crystal	space group	case	theory	donor level below the CBM (DD-RSH-CAM) [eV]	DD-RSH-CAM acceptor transition level of the defect relative to the valence band maximum [eV]	deepest defect level from the nearest band edge (DD-RSH-CAM) [eV]
Zn2SiO4 phase IV	-	sulfur interstitial	the study of a defect in DD-RSH-CAM (with r2SCAN's lattice and size correction)	3.03	5.84	3.06
Mg2ZnSeS2	Cmc21	Mg vacancy	the study of a defect in DD-RSH-CAM (with r2SCAN's lattice and size correction)	3.03	1.94	2.14